DFT results

Formula, Functional, Remark, Thermochemical threshold at 0 K [eV]
LuCl2 + Cl⁻ channel of DEA to gaseous LuCl3, PBE0-D3(BJ)//ωB97X-D3(BJ), not checked against measurements, 1.58